Computed values

## Mg3Zn2Se2Te3 [#160]
DFT-PBEsol results
E_form: -0.74 eV/atom

## Y2PtAu [Fm-3m]
PET-OMAD-S (machine-learned potential) results
remark: without LO-TO splitting
highest-frequency Γ mode without LO–TO splitting: 175 cm⁻¹

## Nb4Li3 [#191]
DFT-HSE06 results
remark: doubtful
electronic DOS in a window of about ±0.2 eV centered on the Fermi energy: 0.794 states/eV per atom

## LaAu2Zn2 [#139], +1.5% uniaxial strain parallel to [001]
HISS+SOC results
calculated Eg: 0.00 eV

## CaScTaAu2 [#119]
rSCAN results
mean atomic volume: 23.0 Å³/atom

## K4TlF5 [#79]
DFT-r2SCAN results
min. optical phonon freq. at Γ (imag. as negative): -32.12 cm⁻¹
directionally averaged long-wavelength refractive index: 1.522
Δn (ne − no): 0.030

## Zr2Ni4ZnAl [P-3m1]
DFT-PBEsol results
compression modulus: 162 GPa

## Nb3RuMo4 [#123]
rMS-RPBEl results
mean atomic volume: 16.2 Å³/atom

## SrPdZnGa2 [#119]
DFT-PBEsol results
min. optical phonon freq. at Γ (imag. as negative): 39.82 cm⁻¹

## MgTiTeO6 [#149]
DFT-r2SCAN results
remark: without LO-TO splitting
highest-frequency Γ mode without LO–TO splitting: 687 cm⁻¹

## SrNbSbO6 [#149]
DFT-PBEsol results
E_form: -2.40 eV/atom

## MnRuNiAl [#216], under uniaxial strain of +2.25% in the [001] direction, other dimensions fixed
PBEsol+DMFT results
largest persistent d-electron local moment in the paramagnet: 3.443 μ_B
largest instantaneous d-electron local moment: 3.635 μ_B